According to r2SCAN, YFeInGaN4 (P1) has a total magnetic moment per atom of 0.00 Bohr magnetons per atom.

According to r2SCAN, In3N (Cmc21) has a total magnetic moment per atom of 0.00 Bohr magnetons per atom.

According to r2SCAN+rVV10, AlGeBi (I4_1md) has a total magnetic moment per atom of 0.00 Bohr magnetons per atom.

At the r2SCAN level, TaRu27Si26 (Pm-3m) shows a total magnetic moment per atom of 0.00 Bohr magnetons per atom.

According to r2SCAN, Cu2RhTiO6 (P-1) has a total magnetic moment per atom of 0.01 Bohr magnetons per atom.

According to r2SCAN, Ra5Pb2Te4 (R-3m) has a total magnetic moment per atom of 0.00 Bohr magnetons per atom.

At the r2SCAN level, NbCrPt5 (Pm) shows a total magnetic moment per atom of 0.00 Bohr magnetons per atom.

According to r2SCAN, Tb6CrSbTe (P-6) (remark: 4f moments left out) has a total magnetic moment per atom of 0.12 Bohr magnetons per atom.